DFT results

Within DFT-LDA, the hafnium zirconium titanium nitride Hf2Zr2Ti3N7 in R3m, #160 is found to have an a-axis length of 3.095 Å, a unit-cell parameter c of 52.78 Å, a crystal density of 8.886 g/cm^3, a mean nearest-neighbour (NN) spacing of 2.170 Å, a minimum first-shell distance around Zr of 2.236 Å and a longest Zr–neighbour distance in the first coordination sphere of 2.240 Å.